DFT results

Compound, Space group, Case, Theory, Remark, Result
Bi8AlGa7, No. 115, -, PBEsol, doubtful, density of states within about 0.4 eV of the Fermi energy 0.113 states/eV per atom
AuSb2GaTe5, No. 156, -, LAK, -, density of states within about 0.4 eV of the Fermi energy 0.360 states/eV per atom
IrPd2Ni5Si8, Pm, "+1.5% uniaxial strain along [100], other dimensions held", PBE, -, density of states within about 0.4 eV of the Fermi energy 0.310 states/eV per atom; elastic strain energy 2.462 meV per atom; uniaxial stress (tension positive) 3.897 GPa
CrTaN2, P4/mmm, spins alternating (110) planes, WC, -, density of states within about 0.4 eV of the Fermi energy 0.454 states/eV per atom; highest spin magnetic moment among all atomic sites 2.463 μB